First-principles data

clean bixbyite In2O3(111) surface, surface In atom (bonded to 5 O, and to O of the adsorbate; 1.2 Å below the adsorbate-free surface's top heavy atom; one of 2 alike) beside reacted acetic acid (split into C2H3O2 (on In) and H (on O)), θ = 0.56 nm⁻²
functional: HSE06 ΔSCF on r²SCAN+rVV10 geometries
remark: its calibration, in a metal, may not carry over; other products may be lower
In 3d5/2 core-level binding energy (CLBE, from the surface's pre-adsorption vacuum level, aligned to one measured peak): 449.56 eV

amorphous InGaZnO4 with 6.9 OH groups/nm², surface In atom (bonded to 4 O, and to 2 F of the adsorbate; 1.3 Å below the adsorbate-free surface's top heavy atom) beside intact adsorbed MoF6, θ = 0.86 nm⁻²
functional: PBEsol ΔSCF on r²SCAN+rVV10 geometries
remark: its lab check passed, but had no case like this; one small patch, and a learned potential made the glass; the surface is metastable, as it has a lower form; its calibration, in a metal, may not carry over; at best metastable, as a reacted form is lower; a bond of the surface opens
In 3d5/2 core-level binding energy (CLBE, from the surface's pre-adsorption vacuum level, aligned to one measured peak): 449.52 eV